Simulation summary

ScNbGa (space group P4/nmm); r2SCAN; unscreened free-carrier plasma energy ħω_p: 3.85 eV; minimum unscreened ħω_p over polarizations: 1.25 eV; lowest plasmon energy ħω_pl: 16.45 eV; plasmonic figure of merit −ε′/ε″ at 633 nm: 0.16; total solar absorptance of an opaque surface: 42 %; luminous transmittance T$_{lum}$ for a 10 nm thin film: 22 %
Ti$_4$ZnAl$_5$ (space group No. 83); r2SCAN; unscreened free-carrier plasma energy ħω_p: 2.93 eV; lowest plasmon energy ħω_pl: 16.41 eV; plasmonic figure of merit −ε′/ε″ at 633 nm: 0.03; total solar absorptance of an opaque surface: 43 %; luminous transmittance T$_{lum}$ for a 10 nm thin film: 25 %; spectral width of the hyperbolic regime: 0.00 eV
Ba$_2$Pd$_6$BP (space group No. 166); r2SCAN; unscreened free-carrier plasma energy ħω_p: 2.31 eV; minimum unscreened ħω_p over polarizations: 1.98 eV; lowest plasmon energy ħω_pl: 11.02 eV; plasmonic figure of merit −ε′/ε″ at 633 nm: 0.01; total solar absorptance of an opaque surface: 50 %; luminous transmittance T$_{lum}$ for a 10 nm thin film: 35 %
Zr2TiGa (space group P4/mmm); r2SCAN; unscreened free-carrier plasma energy ħω_p: 2.41 eV; minimum unscreened ħω_p over polarizations: 2.32 eV; lowest plasmon energy ħω_pl: 16.05 eV; total solar absorptance of an opaque surface: 43 %; luminous transmittance T$_{lum}$ for a 10 nm thin film: 20 %; spectral width of the hyperbolic regime: 0.00 eV
ordered Ta$_{0.5}$Nb$_{0.5}$Au (space group No. 35); r2SCAN; unscreened free-carrier plasma energy ħω_p: 6.20 eV; minimum unscreened ħω_p over polarizations: 4.95 eV; lowest plasmon energy ħω_pl: 13.59 eV; plasmonic figure of merit −ε′/ε″ at 633 nm: 0.11; total solar absorptance of an opaque surface: 36 %; luminous transmittance T$_{lum}$ for a 10 nm thin film: 20 %
Zr4NiBi2 (space group I4/mcm); r2SCAN; unscreened free-carrier plasma energy ħω_p: 1.97 eV; minimum unscreened ħω_p over polarizations: 1.89 eV; lowest plasmon energy ħω_pl: 16.69 eV; total solar absorptance of an opaque surface: 47 %; luminous transmittance T$_{lum}$ for a 10 nm thin film: 28 %; spectral width of the hyperbolic regime: 0.00 eV
CaCuAu4Ga2 (space group R-3m); r2SCAN; unscreened free-carrier plasma energy ħω_p: 6.26 eV; minimum unscreened ħω_p over polarizations: 4.09 eV; lowest plasmon energy ħω_pl: 11.69 eV; plasmonic figure of merit −ε′/ε″ at 633 nm: 0.89; total solar absorptance of an opaque surface: 28 %; luminous transmittance T$_{lum}$ for a 10 nm thin film: 31 %
PrCo2B2 (space group I4/mmm, #139); r2SCAN; unscreened free-carrier plasma energy ħω_p: 4.08 eV; minimum unscreened ħω_p over polarizations: 3.82 eV; lowest plasmon energy ħω_pl: 14.11 eV; total solar absorptance of an opaque surface: 47 %; luminous transmittance T$_{lum}$ for a 10 nm thin film: 29 %; spectral width of the hyperbolic regime: 0.00 eV
Er$_3$Pd$_7$P$_4$ (space group No. 12); r2SCAN; unscreened free-carrier plasma energy ħω_p: 2.63 eV; minimum unscreened ħω_p over polarizations: 2.18 eV; lowest plasmon energy ħω_pl: 16.52 eV; total solar absorptance of an opaque surface: 51 %; luminous transmittance T$_{lum}$ for a 10 nm thin film: 32 %; spectral width of the hyperbolic regime: 0.00 eV
CrFe$_2$B$_4$ (space group No. 71); r2SCAN; unscreened free-carrier plasma energy ħω_p: 2.90 eV; minimum unscreened ħω_p over polarizations: 2.25 eV; lowest plasmon energy ħω_pl: 23.94 eV; total solar absorptance of an opaque surface: 47 %; luminous transmittance T$_{lum}$ for a 10 nm thin film: 25 %; spectral width of the hyperbolic regime: 0.00 eV
Sc4RuZnGa2 (space group R-3m); r2SCAN; unscreened free-carrier plasma energy ħω_p: 2.97 eV; minimum unscreened ħω_p over polarizations: 2.91 eV; lowest plasmon energy ħω_pl: 13.82 eV; total solar absorptance of an opaque surface: 47 %; luminous transmittance T$_{lum}$ for a 10 nm thin film: 25 %; spectral width of the hyperbolic regime: 0.00 eV
Y$_2$NiGe$_4$ (space group No. 38); r2SCAN; unscreened free-carrier plasma energy ħω_p: 4.26 eV; minimum unscreened ħω_p over polarizations: 2.95 eV; lowest plasmon energy ħω_pl: 15.93 eV; total solar absorptance of an opaque surface: 46 %; luminous transmittance T$_{lum}$ for a 10 nm thin film: 23 %; spectral width of the hyperbolic regime: 0.00 eV
CaMg$_3$Pt (space group No. 11); r2SCAN; unscreened free-carrier plasma energy ħω_p: 4.84 eV; minimum unscreened ħω_p over polarizations: 4.18 eV; lowest plasmon energy ħω_pl: 8.90 eV; plasmonic figure of merit −ε′/ε″ at 633 nm: 1.4; total solar absorptance of an opaque surface: 24 %; luminous transmittance T$_{lum}$ for a 10 nm thin film: 38 %
Cu$_3$Ag$_5$ (space group No. 99); r2SCAN; unscreened free-carrier plasma energy ħω_p: 8.52 eV; minimum unscreened ħω_p over polarizations: 8.05 eV; plasmonic figure of merit −ε′/ε″ at 633 nm: 5.0; total solar absorptance of an opaque surface: 15 %; luminous transmittance T$_{lum}$ for a 10 nm thin film: 54 %; spectral width of the hyperbolic regime: 0.00 eV
La$_2$AgAl$_4$Ge$_3$ (space group No. 115); r2SCAN; unscreened free-carrier plasma energy ħω_p: 3.93 eV; minimum unscreened ħω_p over polarizations: 3.71 eV; lowest plasmon energy ħω_pl: 14.08 eV; plasmonic figure of merit −ε′/ε″ at 633 nm: 0.37; total solar absorptance of an opaque surface: 35 %; luminous transmittance T$_{lum}$ for a 10 nm thin film: 22 %
La$_3$Rh$_3$Bi$_4$ (space group No. 220); r2SCAN+rVV10; unscreened free-carrier plasma energy ħω_p: 1.08 eV; lowest plasmon energy ħω_pl: 13.00 eV; total solar absorptance of an opaque surface: 49 %; luminous transmittance T$_{lum}$ for a 10 nm thin film: 35 %; mean imaginary dielectric constant ε₂ due to interband transitions at wavelengths of 800 to 2500 nm: 36
LaMn$_2$Al$_2$C (space group No. 123); r2SCAN; unscreened free-carrier plasma energy ħω_p: 2.64 eV; minimum unscreened ħω_p over polarizations: 2.30 eV; lowest plasmon energy ħω_pl: 14.19 eV; plasmonic figure of merit −ε′/ε″ at 633 nm: 0.09; total solar absorptance of an opaque surface: 46 %; luminous transmittance T$_{lum}$ for a 10 nm thin film: 28 %
Ta$_3$GaB$_2$ (space group No. 194); r2SCAN; unscreened free-carrier plasma energy ħω_p: 3.37 eV; minimum unscreened ħω_p over polarizations: 3.27 eV; lowest plasmon energy ħω_pl: 20.91 eV; total solar absorptance of an opaque surface: 47 %; luminous transmittance T$_{lum}$ for a 10 nm thin film: 23 %; spectral width of the hyperbolic regime: 0.00 eV
ScRuPdZn (space group No. 47); r2SCAN; unscreened free-carrier plasma energy ħω_p: 4.68 eV; minimum unscreened ħω_p over polarizations: 3.97 eV; lowest plasmon energy ħω_pl: 12.88 eV; total solar absorptance of an opaque surface: 45 %; luminous transmittance T$_{lum}$ for a 10 nm thin film: 19 %; spectral width of the hyperbolic regime: 0.00 eV
ScZrCSe (space group P-3m1); r2SCAN; unscreened free-carrier plasma energy ħω_p: 2.68 eV; minimum unscreened ħω_p over polarizations: 0.66 eV; lowest plasmon energy ħω_pl: 19.38 eV; total solar absorptance of an opaque surface: 58 %; luminous transmittance T$_{lum}$ for a 10 nm thin film: 39 %; spectral width of the hyperbolic regime: 0.24 eV
FeRhPtCu (space group No. 216); r2SCAN; unscreened free-carrier plasma energy ħω_p: 5.05 eV; plasmonic figure of merit −ε′/ε″ at 633 nm: 0.09; total solar absorptance of an opaque surface: 36 %; luminous transmittance T$_{lum}$ for a 10 nm thin film: 13 %; mean imaginary dielectric constant ε₂ due to interband transitions at wavelengths of 800 to 2500 nm: 33
W8Cr (space group I4/mmm); r2SCAN; unscreened free-carrier plasma energy ħω_p: 6.60 eV; minimum unscreened ħω_p over polarizations: 6.53 eV; lowest plasmon energy ħω_pl: 10.48 eV; total solar absorptance of an opaque surface: 38 %; luminous transmittance T$_{lum}$ for a 10 nm thin film: 17 %; spectral width of the hyperbolic regime: 0.00 eV
Ca$_2$ZrRh$_4$As$_3$ (space group No. 115); r2SCAN; unscreened free-carrier plasma energy ħω_p: 2.66 eV; minimum unscreened ħω_p over polarizations: 2.40 eV; lowest plasmon energy ħω_pl: 16.38 eV; total solar absorptance of an opaque surface: 51 %; luminous transmittance T$_{lum}$ for a 10 nm thin film: 29 %; spectral width of the hyperbolic regime: 0.00 eV
Ta$_3$Cr$_2$Ru (space group No. 123); r2SCAN; unscreened free-carrier plasma energy ħω_p: 4.87 eV; minimum unscreened ħω_p over polarizations: 4.26 eV; lowest plasmon energy ħω_pl: 16.56 eV; total solar absorptance of an opaque surface: 42 %; luminous transmittance T$_{lum}$ for a 10 nm thin film: 14 %; spectral width of the hyperbolic regime: 0.00 eV
Hf$_5$TaN$_6$ (space group No. 12); r2SCAN; unscreened free-carrier plasma energy ħω_p: 6.99 eV; minimum unscreened ħω_p over polarizations: 6.78 eV; lowest plasmon energy ħω_pl: 3.85 eV; optical transparency window width ΔE above the plasmon: 0.00 eV; plasmonic figure of merit −ε′/ε″ at 633 nm: 3.9; total solar absorptance of an opaque surface: 13 %
Sc$_4$WRu$_5$ (space group No. 123); r2SCAN; unscreened free-carrier plasma energy ħω_p: 4.89 eV; minimum unscreened ħω_p over polarizations: 2.82 eV; lowest plasmon energy ħω_pl: 11.51 eV; total solar absorptance of an opaque surface: 42 %; luminous transmittance T$_{lum}$ for a 10 nm thin film: 24 %; spectral width of the hyperbolic regime: 0.00 eV
ordered Mg$_{0.5}$Zn$_{0.5}$Ga (space group No. 62); r2SCAN; unscreened free-carrier plasma energy ħω_p: 5.65 eV; minimum unscreened ħω_p over polarizations: 3.99 eV; lowest plasmon energy ħω_pl: 13.48 eV; plasmonic figure of merit −ε′/ε″ at 633 nm: 0.26; total solar absorptance of an opaque surface: 26 %; luminous transmittance T$_{lum}$ for a 10 nm thin film: 7 %
cementite (triiron carbide); r2SCAN; unscreened free-carrier plasma energy ħω_p: 3.45 eV; minimum unscreened ħω_p over polarizations: 3.40 eV; lowest plasmon energy ħω_pl: 22.03 eV; plasmonic figure of merit −ε′/ε″ at 633 nm: 0.13; total solar absorptance of an opaque surface: 39 %; luminous transmittance T$_{lum}$ for a 10 nm thin film: 20 %
Sc$_2$Pt$_5$Ga (space group No. 55); r2SCAN; unscreened free-carrier plasma energy ħω_p: 2.93 eV; minimum unscreened ħω_p over polarizations: 2.80 eV; lowest plasmon energy ħω_pl: 12.66 eV; total solar absorptance of an opaque surface: 44 %; luminous transmittance T$_{lum}$ for a 10 nm thin film: 12 %; spectral width of the hyperbolic regime: 0.00 eV
LaNi$_2$Zn$_9$ (space group No. 141); r2SCAN; unscreened free-carrier plasma energy ħω_p: 3.12 eV; minimum unscreened ħω_p over polarizations: 2.98 eV; lowest plasmon energy ħω_pl: 12.54 eV; plasmonic figure of merit −ε′/ε″ at 633 nm: 0.18; total solar absorptance of an opaque surface: 35 %; luminous transmittance T$_{lum}$ for a 10 nm thin film: 18 %
YZn$_3$Ga (space group No. 107); r2SCAN; unscreened free-carrier plasma energy ħω_p: 6.13 eV; minimum unscreened ħω_p over polarizations: 5.82 eV; lowest plasmon energy ħω_pl: 13.40 eV; plasmonic figure of merit −ε′/ε″ at 633 nm: 0.01; total solar absorptance of an opaque surface: 39 %; luminous transmittance T$_{lum}$ for a 10 nm thin film: 29 %
Y3Ir7Ga2 (space group R-3m); r2SCAN; unscreened free-carrier plasma energy ħω_p: 2.10 eV; minimum unscreened ħω_p over polarizations: 2.03 eV; lowest plasmon energy ħω_pl: 13.75 eV; plasmonic figure of merit −ε′/ε″ at 633 nm: 0.29; total solar absorptance of an opaque surface: 37 %; luminous transmittance T$_{lum}$ for a 10 nm thin film: 17 %